Calculated properties

Calculations on v_{Cu} in Cu2ScGaO4 (space group P-3m1) with r2SCAN with HSE06 band edges yield a (0/1-) thermodynamic transition level above the valence band edge of 0.07 eV and a (0/1-) thermodynamic transition level below the conduction band edge of 2.45 eV. With r2SCAN with HSE06 band edges, we obtain for Ge_{i} in K2GeF6 (potassium germanium fluoride) (space group P-3m1) a ZPL position for hole capture by a center of charge 0 of 4.73 eV, a Franck–Condon relaxation energy on hole trapping by the 0 charge state of 1.73 eV, a mean phonon energy of the q → q + 1 hole-capture transition with q = 0 of 44 meV, a lower bound on the Huang–Rhys factor S for hole capture in charge state 0 of 38.8, a classical NMP hole-capture barrier (initial charge state 0) of 1.31 eV and a peak photon energy emitted if hole capture by the 0 charge state is radiative of 3.00 eV. Calculations on N_{O} in ilmenite-type magnesium metagermanate (space group R-3) with r2SCAN with HSE06 band edges (remark: further charges may be stable) yield a (2+/0) thermodynamic transition level above the valence band edge of 1.67 eV, a (2+/0) thermodynamic transition level below the conduction band edge of 4.27 eV, a (0/1-) thermodynamic transition level above the valence band edge of 3.01 eV and a (0/1-) thermodynamic transition level below the conduction band edge of 2.92 eV. With r2SCAN+rVV10, we obtain for TlIn2TaCl8 (space group P-1) a computed min. direct gap (incl. SOC) of 1.18 eV. Calculations on CuI (copper monoiodide) (space group P-3m1) with r2SCAN+rVV10 yield an overall nucleus-to-nucleus thickness of the 2D sheet of 3.81 angstrom, a relaxation strain of the exfoliated layer of 0.0 %, an interlayer distance in the bulk crystal of 7.21 angstrom and a closest atomic contact between neighboring layers of 4.14 angstrom. Calculations on the (100) surface of ZnHfN2 (space group I4_1/amd) (top layer ZnHfN2, then ZnHfN2) with DFT (r2SCAN) yield a computed surface band gap of 1.47 eV. Calculations on the (10-10) surface of Ni7B3 (space group P63mc) (ending in Ni over 2 Ni) with DFT (r2SCAN) yield a surface energy γ of 2.40 J/m2. With DFT (r2SCAN), we obtain for P_{i} diffusion in α-quartz silicon(IV) oxide (space group P3_221) (-1 charge state) a migration barrier Em in the [0 0 1] direction of 1.36 eV and a three-dimensional diffusion barrier (upper limit) of 1.82 eV.